First-principles data

When a C atom (bonded to O and 2 C; one of 2 alike) of intact adsorbed acetylacetone (enol) on hydroxylated monoclinic HfO2(-111), with 2.3 terminal OH, 2.3 bridging OH and 2.3 H2O per nm² (coverage 0.76 per nm²) is calculated with PBEsol ΔSCF on r²SCAN+rVV10 geometries (remark: its lab check passed, but had no case like this; at best metastable, as a reacted form is lower; less sure, as electrons probably drifted into a level that the hole pulls down), the C 1s BE (vs. E_vac of the adsorbate-free surface, one-point calibration to experiment) is 292.68 eV.